Calculated properties

InGaZnO4 (amorphous, low density, 5.24 g/cm³), O atom (bonded to 1 In and 2 Ga; 2.69 Å from the defect) at an O vacancy (charge 0; the missing O was bonded to 2 Ga and 1 Zn; nearest metals Ga at 1.6 Å, Ga at 1.7 Å, Zn at 2.6 Å, Ga at 3.3 Å and Zn at 3.5 Å) / r2SCAN (remark: not checked against measurements; a learned potential made the glass; with the core hole its sign may differ) / O 1s XPS binding energy shift (initial-state approximation) referenced to the mean of all O sites in the defect-free film 0.47 eV / initial-state oxygen 1s core-electron binding energy minus that of the same atom without the defect -0.06 eV